Calculated properties

Task: estimate the r²SCAN with half a core hole result for an O atom (neighbours Ga at 1.90 Å (which has 5 O), Ga at 2.01 Å (5 O), In at 2.17 Å (6 O), Ga at 2.19 Å (5 O); 2.4 Å from the defect) at an O vacancy (charge +2; the missing O was bonded to 1 In and 2 Ga; nearest metals In at 2.1 Å, Ga at 2.3 Å, Ga at 2.5 Å, Ga at 2.6 Å and Ga at 3.5 Å) in amorphous In-Ga-Zn oxide (In:Ga:Zn = 2:3:1) (1 eV broadening, energy scale calibrated to ZnO's measured peak) (remark: such values missed their lab check; a learned potential made the glass).
Answer: onset of the O K-edge absorption (where the cross-section reaches 0.25 Mb) 532.26 eV, centroid of the O K-edge absorption (over 528 to 548 eV) 539.05 eV, peak energy of the O K-edge absorption (1st of 2 peaks) 535.2 eV and peak energy of the O K-edge absorption (2nd of 2 peaks) 540.9 eV